Computed values

SevenNet-0 (machine-learned potential) gives cubic perovskite BaMoO3 (Pm-3m) a Hill shear modulus of 24.78 GPa, a polycrystalline Young's modulus (Hill) of 70.10 GPa, a C11 of 152.8 GPa, a C12 of 128.4 GPa, a C44 of 39.70 GPa and an isotropic Poisson ratio (VRH) of 0.414. Measurements on it find a shear modulus of 94 GPa (cubic perovskite).
PET-MAD-S 1.6 (machine-learned potential) gives rutile WO2 (P42/mnm) a Hill shear modulus of 151.5 GPa, a polycrystalline Young's modulus (Hill) of 384.1 GPa, a C11 of 420.1 GPa, a C12 of 326.1 GPa, a C13 of 127.0 GPa and a C33 of 493.6 GPa.
LDA predicts that 1T-zirconium diselenide (P-3m1) (same cell size and shape as SnSe2) has a Hill shear modulus of 25.47 GPa, a polycrystalline Young's modulus (Hill) of 60.84 GPa, a C11 of 105.0 GPa, a C12 of 17.28 GPa, a C13 of 8.87 GPa and a C33 of 45.12 GPa.
PET-MAD-S 1.6 (machine-learned potential) gives AgClINa (P4/mmm) a Hill shear modulus of 12.39 GPa, a polycrystalline Young's modulus (Hill) of 32.74 GPa, a C11 of 57.35 GPa, a C12 of 30.83 GPa, a C13 of 14.24 GPa and a C33 of 46.98 GPa.